compound & system & theory & remark & result \\
\hline
adlayer of chd on Ru/Si-terminated CsCl-type RuSi(110) & 1.7 nm² cell, chd: 1,3-cyclohexadiene & r²SCAN+rVV10//rev-vdW-DF2 & not checked against measurements; a forced packing, past saturation & adsorption energy per adsorbate averaged over the adlayer, 2.9 per square nanometre, negative if bound -0.89 eV \\
Ru(0001) surface with adsorbed 1,3-cyclohexadiene & 1.02 nm² cell, chd: 1,3-cyclohexadiene & r²SCAN+rVV10//rev-vdW-DF2 & not checked against measurements; a forced packing, past saturation & adsorption energy per adsorbate averaged over the adlayer, 3.9 per square nanometre, negative if bound -1.50 eV; adsorption energy per adsorbate averaged over the adlayer, 4.9 per square nanometre, negative if bound -0.59 eV \\
Rh(211) surface with adsorbed 1,3-cyclohexadiene & 1.07 nm² cell, chd: 1,3-cyclohexadiene & rev-vdW-DF2 & not checked against measurements & adsorption energy per adsorbate averaged over the adlayer, 0.9 per square nanometre, negative if bound -2.94 eV; adsorption energy per adsorbate averaged over the adlayer, 1.9 per square nanometre, negative if bound -2.91 eV; adsorption energy per adsorbate averaged over the adlayer, 2.8 per square nanometre, negative if bound -2.17 eV; adsorption energy per adsorbate averaged over the adlayer, 3.7 per square nanometre, negative if bound -1.55 eV \\
CH$_3$-covered Al-terminated Al$_3$Ta(110) & in-plane cell area 1.4 nm² & RPBE//rev-vdW-DF2 & not checked against measurements; the surface itself rearranges; may be far too high, as forms that rebuild the surface were set aside & adsorption energy per adsorbate averaged over the adlayer, 12.9 per square nanometre, negative if bound -0.80 eV \\
adsorbed NO layer on the Si-terminated (210) surface of HfSi (lattice constants b < c < a) & in-plane cell area 1.07 nm² & RPBE//rev-vdW-DF2 & not checked against measurements; at best metastable in rev-vdW-DF2 & adsorption energy per adsorbate averaged over the adlayer, 7.5 per square nanometre, negative if bound -1.75 eV \\
an adlayer of C6H6 on Si-terminated hexagonal MoSi2(10-11) & 1.78 nm² cell & rev-vdW-DF2 & not checked against measurements & adsorption energy per adsorbate averaged over the adlayer, 0.6 per square nanometre, negative if bound -0.50 eV; adsorption energy per adsorbate averaged over the adlayer, 1.1 per square nanometre, negative if bound -0.50 eV; adsorption energy per adsorbate averaged over the adlayer, 1.7 per square nanometre, negative if bound -0.52 eV; adsorption energy per adsorbate averaged over the adlayer, 2.2 per square nanometre, negative if bound -0.52 eV; adsorption energy per adsorbate averaged over the adlayer, 2.8 per square nanometre, negative if bound -0.50 eV; adsorption energy per adsorbate averaged over the adlayer, 3.4 per square nanometre, negative if bound -0.50 eV \\
CO-covered Mo(111) & in-plane cell area 1.2 nm² & rev-vdW-DF2 & lies above a mixture of thinner and denser layers in rev-vdW-DF2 & adsorption energy per adsorbate averaged over the adlayer, 17.5 per square nanometre, negative if bound -1.12 eV \\
layer of C$_6$H$_6$ adsorbed on the silicon-terminated (021) face of C49-TiSi$_2$ (indexed with a < c < b) & in-plane cell area 1.36 nm² & RPBE//rev-vdW-DF2 & not checked against measurements & adsorption energy per adsorbate averaged over the adlayer, 0.7 per square nanometre, negative if bound 0.18 eV; adsorption energy per adsorbate averaged over the adlayer, 1.5 per square nanometre, negative if bound 0.19 eV; adsorption energy per adsorbate averaged over the adlayer, 2.2 per square nanometre, negative if bound 0.21 eV; adsorption energy per adsorbate averaged over the adlayer, 2.9 per square nanometre, negative if bound 0.27 eV \\
adlayer of cod on Al/Ir-terminated IrAl(110) & 1.79 nm² cell, cod: 1,5-cyclooctadiene & RPBE//rev-vdW-DF2 & not checked against measurements; a forced packing, past saturation & adsorption energy per adsorbate averaged over the adlayer, 3.9 per square nanometre, negative if bound 1.42 eV; adsorption energy per adsorbate averaged over the adlayer, 4.5 per square nanometre, negative if bound 2.75 eV \\
AlCl-covered Al-terminated Al$_3$Ti(110) & in-plane cell area 1.4 nm² & RPBE//rev-vdW-DF2 & not checked against measurements; the surface itself rearranges & adsorption energy per adsorbate averaged over the adlayer, 8.6 per square nanometre, negative if bound -1.39 eV; adsorption energy per adsorbate averaged over the adlayer, 11.4 per square nanometre, negative if bound -1.12 eV \\
N(CH$_3$)$_3$ on NiAl(110) with mixed Al/Ni termination & in-plane cell area 0.94 nm² & RPBE//rev-vdW-DF2 & not checked against measurements & adsorption energy per adsorbate averaged over the adlayer, 1.1 per square nanometre, negative if bound -0.15 eV; adsorption energy per adsorbate averaged over the adlayer, 2.1 per square nanometre, negative if bound 0.04 eV \\
an adlayer of NO on Ni-terminated δ-Ni2Si(100) (axes b < a < c) & 1.05 nm² cell & r²SCAN+rVV10//rev-vdW-DF2 & not checked against measurements & adsorption energy per adsorbate averaged over the adlayer, 1.0 per square nanometre, negative if bound -2.19 eV; adsorption energy per adsorbate averaged over the adlayer, 3.8 per square nanometre, negative if bound -2.24 eV; adsorption energy per adsorbate averaged over the adlayer, 4.8 per square nanometre, negative if bound -2.10 eV; adsorption energy per adsorbate averaged over the adlayer, 5.7 per square nanometre, negative if bound -1.99 eV; adsorption energy per adsorbate averaged over the adlayer, 7.6 per square nanometre, negative if bound -1.86 eV; adsorption energy per adsorbate averaged over the adlayer, 9.6 per square nanometre, negative if bound -1.73 eV \\